P21/m V2O5(001) on P-3m1 CaO2H2(0001) was studied in r2SCAN+rVV10, where its interfacial work of separation equals 0.260 J/m^2, its d<sub>min</sub> (film–substrate) equals 2.36 Å and its interface dipole potential step ΔV equals 2.32 eV.
triclinic Cs<sub>2</sub>GeO<sub>2</sub>Se (P-1, triclinic) was studied in DFT-HSE06, where its calculated bandgap energy equals 3.80 eV.
Within r2SCAN+rVV10 with HSE06 band edges, rhombohedral InSe(0001) on orthorhombic Pb<sub>2</sub>OClF(001) is found to have a valence band offset E<sub>v</sub>(InSe) − E<sub>v</sub>(Pb<sub>2</sub>OClF) of 1.37 eV and a conduction band offset E<sub>c</sub>(InSe) − E<sub>c</sub>(Pb<sub>2</sub>OClF) of -0.847 eV.
a film of fcc Au(110) on orthorhombic Sr<sub>3</sub>GeO(100) was studied in r2SCAN+rVV10 (remark: this method failed a lab check: work of separation), where its interfacial work of separation equals 2.35 J/m^2.
Within HSE06 + SOC, the Ge/Si<sub>0.21875</sub>Ge<sub>0.6875</sub>Sn<sub>0.09375</sub> interface, pseudomorphic on Ge(001) is found to have a conduction band offset E<sub>c</sub>(Si<sub>0.21875</sub>Ge<sub>0.6875</sub>Sn<sub>0.09375</sub>) − E<sub>c</sub>(Ge) of 0.0416 eV, a valence band offset E<sub>v</sub>(Ge) − E<sub>v</sub>(Si<sub>0.21875</sub>Ge<sub>0.6875</sub>Sn<sub>0.09375</sub>) of -0.00426 eV, a calculated bandgap of Ge of 0.716 eV and a calculated bandgap of Si<sub>0.21875</sub>Ge<sub>0.6875</sub>Sn<sub>0.09375</sub> of 0.753 eV.
Ca<sub>3</sub>Al on top of a-SiO<sub>2</sub> was studied in DFT-r2SCAN (remark: a learned potential made the glass), where its effective work function (EWF) equals 2.89 eV and its Φ<sub>m</sub> of the separated electrode equals 2.76 eV.
Within HSE06 + SOC, the Ge<sub>0.46875</sub>Si<sub>0.53125</sub>/Ge<sub>0.25</sub>Si<sub>0.75</sub> interface, pseudomorphic on Si(001) is found to have a conduction band offset E<sub>c</sub>(Ge0.25Si0.75) − E<sub>c</sub>(Ge0.46875Si0.53125) of -0.0877 eV, a valence band offset E<sub>v</sub>(Ge0.46875Si0.53125) − E<sub>v</sub>(Ge0.25Si0.75) of 0.224 eV, a calculated bandgap of Ge0.46875Si0.53125 of 0.799 eV and a calculated bandgap of Ge0.25Si0.75 of 0.935 eV.
Within HSE06 with r2SCAN's spin-orbit shift, BiOCl/MgAl<sub>2</sub>Se<sub>4</sub> bilayer is found to have a calculated bandgap of MgAl<sub>2</sub>Se<sub>4</sub> of 2.10 eV and a calculated bandgap of BiOCl of 3.51 eV.
PtSeTe/BiOBr bilayer was studied in r2SCAN+rVV10 with HSE06 band edges (remark: unreliable, as it has next to no gap), where its conduction band offset E<sub>c</sub>(PtSeTe) − E<sub>c</sub>(BiOBr) equals 1.12 eV.
P63/mmc LiO(10-12) on R-3m CuRhO2(01-12) was studied in r2SCAN+rVV10, where its interfacial work of separation equals 2.17 J/m^2, its d<sub>min</sub> (film–substrate) equals 1.86 Å and its interface dipole potential step ΔV equals 0.00744 eV.
Within r2SCAN+rVV10, a film of orthorhombic CaTiO<sub>3</sub>(001) on cubic ScPdSb(110) is found to have an interfacial work of separation of 1.53 J/m^2, a d<sub>min</sub> (film–substrate) of 1.97 Å and an interface dipole potential step ΔV of -0.680 eV.
Within r2SCAN+rVV10 with HSE06 band edges, fcc Pd(100) on top of tetragonal WO<sub>3</sub>(001) (remark: this method failed a lab check: a barrier's change between two metals on one substrate) is found to have an n-type SBH of -0.343 eV and a p-type SBH of 2.01 eV.